PBEsol predicts that the band of the bend of NH bonded to two Si (mixed with the antisymmetric Si-N stretch of NH bonded to two Si; the lower in wavenumber of 2 such; one mode per cell) at the reacting site after the step Ru(chd)(CO)3 → Ru(chd)(CO)2* + CO (chd = 1,3-cyclohexadiene) on β-Si3N4(0001) with surface densities of 6.0 nm⁻² for NH2 and 6.0 nm⁻² for NH (1.5 nm² supercell) (remark: not checked against measurements; the product may have lower forms) has an infrared intensity per cell for polarization perpendicular to the surface of 9.9 km/mol.
PBEsol gives the band of the O-H stretch of OH bonded to Si (one mode per cell) at the reacting site after the step O-H* + SiMe3(OMe) → O-SiMe2(OMe)* + CH4 on α-cristobalite SiO2(101) with 4.9 single silanols per nm² (1.6 nm² cell) (remark: not checked against measurements; the product may have lower forms) an infrared intensity per cell for polarization perpendicular to the surface of 0.5 km/mol.
PBEsol predicts that the band of the C-H stretch of CH2 bonded to C and N (the highest in wavenumber of 4 such; one mode per cell) at the reacting site after the step Si-H* + Hf(NEt2)4 → Si-Hf(NEt2)3* + HNEt2 on H-terminated Si(100)-(2×1) (one H per dimer atom) (1.2 nm² supercell) (remark: not checked against measurements; the product may have lower forms; rough, from few k-points) has an IR intensity per cell summed over both in-plane directions of 5.2 km/mol.
PBEsol predicts that the band of the rock of CH3 bonded to N (mixed with the antisymmetric deformation of CH3 bonded to N; the highest in wavenumber of 4 such; 5 modes per cell) at the reacting site after the step Ta(NMe2)5 → Ta(NMe2)4* + NMe2* on clean (0001) surface of ruthenium (1.0 nm² supercell) (remark: not checked against measurements; another conformer than in r2SCAN+rVV10; the product may have lower forms) has an infrared intensity per cell for polarization perpendicular to the surface of 19 km/mol.
r²SCAN+rVV10 gives the band of the bend of OH bonded to two Al and Ru (mixed with the bend of OH bonded to two Al; the 3rd highest in wavenumber of 3 such; 2 modes per cell) at the reacting site after the step O-H* + RuCp2 → O-Ru(C5H5)* + CpH on hydroxyl-terminated α-Al2O3(0001) (15.3 μ-OH/nm²) (1.4 nm² supercell) (remark: not checked against measurements; the product may have lower forms) an infrared intensity per cell for polarization perpendicular to the surface of 37 km/mol.
r²SCAN+rVV10 gives the band of the Ga-O stretch of O bonded to Ga, In and Zn (mixed with the Zn-O stretch of O bonded to two Ga and two Zn; one mode per cell) at the reacting site after the step O-H* + ZnEt2 → O-ZnEt* + C2H6 on InGaZnO4 (amorphous, surface OH: 6.9 nm⁻²) (1.2 nm² supercell) (remark: not checked against measurements; one small patch, and a learned potential made the glass; noisy force constants; the product may have lower forms; less sure, as it couples to atoms that were held) an infrared intensity per cell for polarization perpendicular to the surface of 20 km/mol.